| crystal | space group | method | ΔEf [eV/atom] |
|---|---|---|---|
| tetragonal In4Sb3As | I-42m | PET-MAD-S 1.6 (machine-learned potential) | -0.03 |